Computed values

Compound	Symmetry	Functional	Result
Ga3Zn2La3	Cmcm, no. 63	r2SCAN	nearest neighbours (Ga–Ga) 2.62 Å; nearest neighbours (Zn–Ga) 2.66 Å; nearest neighbours (La–Zn) 3.14 Å; nearest neighbours (La–Ga) 3.17 Å
Sn2In3Ba	C2/m, no. 12	r2SCAN	nearest neighbours (In–In) 2.89 Å; nearest neighbours (Sn–Sn) 2.93 Å; nearest neighbours (In–Sn) 2.95 Å; nearest neighbours (Ba–Sn) 3.55 Å
FeMnB	P-1, no. 2	r2SCAN	nearest neighbours (B–B) 1.87 Å; nearest neighbours (Fe–B) 2.16 Å; nearest neighbours (Mn–B) 2.17 Å
HfTiMnRu	F-43m	r2SCAN	nearest neighbours (Hf–Mn) 2.71 Å; nearest neighbours (Hf–Ru) 2.71 Å; nearest neighbours (Ti–Mn) 2.71 Å
VTiO4	C2, no. 5	r²SCAN+U	nearest neighbours (V–O) 1.77 Å; nearest neighbours (Ti–O) 1.87 Å
Sc6C2PSe3	C2/m, no. 12	r2SCAN	nearest neighbours (Sc–C) 2.32 Å; nearest neighbours (Sc–P) 2.56 Å; nearest neighbours (Sc–Se) 2.66 Å
ScMn6In6	Immm	r2SCAN	nearest neighbours (Mn–Mn) 2.77 Å; nearest neighbours (Mn–In) 2.80 Å; nearest neighbours (Sc–In) 3.05 Å
Zn2AuZr3	P4/mmm, no. 123	r2SCAN	nearest neighbours (Zr–Zn) 2.87 Å; nearest neighbours (Zr–Au) 2.96 Å